clinokurchatovite (B2CaMgO5); derived from r²SCAN and from diffusion Monte Carlo on cohesion (with LDA's fixed nodes); E_coh/V (DMC) 0.618 eV/Å³
B10Ba2O17 in P-1; derived from r²SCAN and from diffusion Monte Carlo on cohesion (with LDA's fixed nodes); E_coh/V (DMC) 0.617 eV/Å³